Simulation summary

K<sub>4</sub>Li<sub>2</sub>AlGaP<sub>4</sub> in I222, at 6 GPa | HSE06 | average volume per atom 20.1 A^3/atom
hexagonal Ni<sub>3</sub>In | HSE06 (remark: doubtful) | average volume per atom 13.2 A^3/atom
Ir2HgGa in P42/mmc | r²SCAN | average volume per atom 15.6 A^3/atom
ordered Hf<sub>0.25</sub>Ti<sub>0.75</sub>O<sub>2</sub> in R-3m | r²SCAN | average volume per atom 9.6 A^3/atom